Computed values

r2SCAN+rVV10 run on ordered Rb0.5Li0.5Sn [C2/c] finished: bulk modulus = 15 GPa
DFT-r2SCAN run on Nd2HfN3 [P-3m1], (10-12) surface finished: adsorption energy of whole NH3 in r2SCAN = -0.76 eV
PBEsol against the same mixture relaxed again run on N5Si4 [C2/m], compare: mixture finished: energy in PBEsol above the mixture of its competing phases = 74 meV per atom
HSE06+D3 run on Hg2(SH)SCl [P21/m] finished: net magnetic moment = 0.00 μB per atom
r2SCAN+rVV10 run on As3GeNi4 [P63/mmc], point defect H_i finished: change of the cell's net moment with one H atom added = 0.00 μB
DFT-r2SCAN run on Be5Pd2Rh4 [Cmmm] finished: net magnetic moment = 0.00 μB per atom
r2SCAN+rVV10 run on PdS35W18(10-13) surface [P3m1] (remark: may be polar) finished: surface energy = 1.14 J/m²
rev-vdW-DF2 run on NNbO5 [P-1] finished: net magnetic moment = 0.00 μB per atom